Calculated properties

Q: What does DFT (r2SCAN) give for NaIOF2 (Cmcm, No. 63)?
A: The net spin moment is 0.00 μB per atom.